Simulation summary

tetragonal VLiN2 (I-42d, No. 122) by DFT (r2SCAN) => energy offset between the first and second valence bands 0.23 eV
LiCuSe (Pnma) by DFT (r2SCAN) => energy offset between the first and second valence bands 0.08 eV
monoclinic C9H8MgN2O6 (Cc, No. 9) by r²SCAN+rVV10 => energy offset between the first and second valence bands 0.09 eV
orthorhombic CuBi2AgSe4 (Pmn21, No. 31) by r²SCAN+rVV10 => energy offset between the first and second valence bands 0.11 eV
monoclinic CaSnO3 (calcium stannate) (C2/c, No. 15) by DFT (r2SCAN) => energy offset between the first and second valence bands 0.03 eV
Cs3Pr2HoSe6 (C2/m) by r²SCAN+rVV10 => energy offset between the first and second valence bands 0.00 eV
monoclinic Ca2(SO4)2·H2O (C2, No. 5) by DFT (r2SCAN) => energy offset between the first and second valence bands 0.00 eV
DyHoCF2 (P3m1) by DFT (r2SCAN) => energy offset between the first and second valence bands 0.00 eV
cubic In3LiF6 (Fm-3m, No. 225) by DFT (r2SCAN) => energy offset between the first and second valence bands 0.10 eV
Ba2(O2)F2 (C2/m) by DFT (r2SCAN) => energy offset between the first and second valence bands 0.14 eV
monoclinic Al2S2BrCl (Cm, No. 8) by r²SCAN+rVV10 => energy offset between the first and second valence bands 0.20 eV
tetragonal InBa2O3Br (P4/nmm, No. 129) by DFT (r2SCAN) => energy offset between the first and second valence bands 0.00 eV